First-principles data

compound  case  functional  remark  Fermi level, counted upwards from the conduction band minimum, at which the ion takes two electrons and parts into a neutral O vacancy and a distant ion (charge +1) [eV]
amorphous indium zinc oxide (1:3 In:Zn) with one O replaced by Cl  site: O, original first shell: 3 Zn at 1.95/1.98/2.01 Å + 1 In at 2.22 Å  DD-PBE0  a learned potential made the glass; not checked against measurements; one site in one model  0.68